{"formula": "CaMgC2N4", "sg": "P2/m", "xc": "DFT-LDA", "remark": "doubtful: it includes the strain energy of another functional's geometry", "mixing enthalpy with respect to R3̄m MgCN₂ and R3̄m CaCN₂ [meV atom⁻¹]": 22.55}